{"formula": "the reaction CH3CHCH2* → CH3CCH2* + H* on Mo/N-terminated β-Mo2N(001)", "xc": "r2SCAN+rVV10//rev-vdW-DF2", "remark": "not checked against measurements", "reaction energy E_rxn, non-interacting separate adsorbates [eV]": -0.07}
{"formula": "decomposition of SiH₂Br* into SiHBr* and H* over the Mo/Si-terminated (110) facet of MoSi₂ in its tetragonal phase", "xc": "RPBE//rev-vdW-DF2", "remark": "not checked against measurements", "reaction energy E_rxn, non-interacting separate adsorbates [eV]": -0.08}
{"formula": "the reaction Al(CH3)I2* → AlI2* + CH3* on Al/Sc-terminated Al3Sc(111)", "xc": "rev-vdW-DF2", "remark": "this method puts whole depositions too far uphill", "reaction energy E_rxn, non-interacting separate adsorbates [eV]": 0.43}
{"formula": "hydroxylated monoclinic ZrO2(-111), with 4.5 bridging OH per nm²", "case": "reaction O-H* + InMe3 → O-InMe2* + CH4 (first ligand exchange), calculated in a cell of 1.33 square nanometers", "xc": "r2SCAN+rVV10", "remark": "not checked against measurements", "reaction energy with reactants and products at infinite separation [eV]": -2.19, "ΔE (separated reactants → adsorbed products, before desorption) [eV]": -2.36, "volatile by-product desorption energy [eV]": 0.18}
{"formula": "Si(001)-(2×1):H with rebonded SB steps", "case": "reaction H(g) + H* → H2(g) (abstraction by a radical) at a surface Si atom that is rebonded to a step, cell cross-section 4.73 nm² parallel to the surface", "xc": "RPBE//r2SCAN+rVV10", "remark": "not checked against measurements", "energy of the separated products relative to the separated reactants [eV]": -1.22, "reaction energy ΔE, separated reactants → adsorbed products (before desorption) [eV]": -1.22, "energy of desorption of the gaseous product [eV]": 0.00}
{"formula": "CHCHC(ads) → CHC(ads) + CH(ads) on Mo(321)", "xc": "r2SCAN+rVV10//rev-vdW-DF2", "remark": "not checked against measurements", "reaction energy E_rxn, non-interacting separate adsorbates [eV]": -0.42}
{"formula": "amorphous HfO₂ with 6.7 OH/nm²", "case": "reaction OH* + iPrOH → OiPr* + H2O (iPrOH = isopropanol), cell footprint 1.19 nm²", "xc": "ωB97M-V//r2SCAN+rVV10", "remark": "not checked against measurements; one patch of a glass that a learned potential made", "energy change of reaction from isolated reactants to adsorbed products [eV]": -1.10, "reaction energy between isolated reactants and isolated products [eV]": -0.08, "energy required to desorb the gaseous product [eV]": 1.01}
{"formula": "splitting of surface-bound cyclo[C(CC)CCCHCHCH] into the adsorbed fragments cyclo[CCCCHCHCH] and C2 on ruthenium (101̄5)", "xc": "rev-vdW-DF2", "remark": "not checked against measurements", "reaction energy E_rxn, non-interacting separate adsorbates [eV]": 0.11}